LiAg6Cd in P4/mmm by LAK (remark: doubtful: it includes the strain energy of another functional's geometry) -> energy of formation 0.0 eV/atom
ordered Sn0.25Si0.25Ge0.5 in I-42d, tetragonal, (001) plane strained biaxially by +3% by PBEsol -> strain normal to the (001) plane -2.566 %
Ge2Sc2STe4 in Cm, monoclinic by LDA -> calculated smallest direct gap 0.864 eV
SnGeSi2O8 in C2, +2% biaxial strain in the (010) plane by PBE0@PBE -> calculated band gap 6.1 eV